HSE06 run on Zr₄HfRu [P4/mmm, #123] finished: K0 = 115 GPa
PET-OMat-S (machine-learned potential) run on MgHg2Se2Te [Cm] finished: K0 = 39 GPa
PBEsol run on LiHfRhGe [F4̄3m, #216] finished: K0 = 154 GPa
PBEsol run on Mg5HgO6 [P2/m] finished: K0 = 152 GPa